Within DFT (r2SCAN), a two-dimensional (2D) nanosheet of ferrous iodide (biaxial strain ε_∥ = +2.4%) is found to have a DOS near E_F (about ±0.2 eV) of 1.038 states/eV per atom, a spin polarisation in the vicinity of the Fermi level of -100 %, a highest spin magnetic moment among all atomic sites of 3.444 Bohr magnetons and a mean normal membrane stress (tension positive) of 1.063 N/m.
gold was studied in DFT (PBE), where its DOS near E_F (about ±0.2 eV) equals 0.281 states/eV per atom, its mean Fermi speed equals 13.49 10⁵ m/s, its modulus of rigidity (Hill average) equals 21.07 GPa, its VRH Young's modulus equals 59.97 GPa, its elastic stiffness coefficient c11 equals 142.3 GPa and its elastic stiffness coefficient c12 equals 124.1 GPa. When it is measured, the shear modulus is 27.5 GPa, the Young's modulus is 74.5 GPa (polycrystal, cast), the C11 is 191 GPa (fcc) and the C12 is 157 GPa (single crystal, 298 K, adiabatic).
Within DFT (r2SCAN), SnZn3Te4 in P4/mmm (at 4 GPa) is found to have a DOS near E_F (about ±0.2 eV) of 0.252 states/eV per atom.
Within DFT-LDA, Pb2Si3C3Sn2 in P3m1, trigonal is found to have a DOS near E_F (about ±0.2 eV) of 0.368 states/eV per atom.
Within DFT (PBE), rock-salt TiC in Fm-3m (at 7.5 GPa) is found to have a DOS near E_F (about ±0.2 eV) of 0.145 states/eV per atom.
Within vdW-DF-cx, Fe2Pt2PdNi3 in Pmm2, orthorhombic is found to have a DOS near E_F (about ±0.2 eV) of 0.844 states/eV per atom, a spin polarisation in the vicinity of the Fermi level of -56.73 % and a highest spin magnetic moment among all atomic sites of 3.022 Bohr magnetons.
Within DFT (PBEsol), Zr2CrB2 in P4/mbm, tetragonal (+3% biaxial strain parallel to (001), zero out-of-plane strain) (remark: not the ground state) is found to have a DOS near E_F (about ±0.2 eV) of 0.743 states/eV per atom, a spin polarisation in the vicinity of the Fermi level of -48.97 % and a highest spin magnetic moment among all atomic sites of 1.187 Bohr magnetons.
Within DFT (PBE), Ga4Sb3As in R3m, rhombohedral (remark: doubtful) is found to have a DOS near E_F (about ±0.2 eV) of 0.034 states/eV per atom.
RhIrAl2 in P4/mmm, tetragonal was studied in DFT (r2SCAN), where its DOS near E_F (about ±0.2 eV) equals 0.242 states/eV per atom and its mean Fermi speed equals 4.762 10⁵ m/s.
TiTa2NbC4 in P2/m, monoclinic (+1.6% [010] uniaxial strain) was studied in PBEsol+SOC, where its DOS near E_F (about ±0.2 eV) equals 0.338 states/eV per atom.
Within AM05, NiPtAgAl in F-43m, cubic is found to have a DOS near E_F (about ±0.2 eV) of 0.505 states/eV per atom and a mean Fermi speed of 5.904 10⁵ m/s.
Within LAK, NiCu in P-6m2, hexagonal (remark: doubtful) is found to have a DOS near E_F (about ±0.2 eV) of 0.765 states/eV per atom.